First-principles data

A C atom (in C9H16HfN2; bonded to H, 2 C and Hf; one of 5 alike) of the adsorbed product of the step O-Hf(C5H5)(NMe2)2* + H → O-Hf(C5H5)(NMe2)(NMeCH2)* + H2 (earlier: HfCp(NMe2)3 binds at O-H and loses NMe2 as HNMe2) on α-cristobalite SiO2(101) with 4.9 single silanols per nm² (coverage 0.61 per nm²) was studied in PBEsol ΔSCF on r2SCAN+rVV10 geometries (remark: not checked against measurements; the product may have lower forms), where its C 1s core-level shift (CLS) referenced to the C atom with H, 2 C and Hf neighbors in an isolated HfCp(NMe2)3 molecule equals 0.16 eV.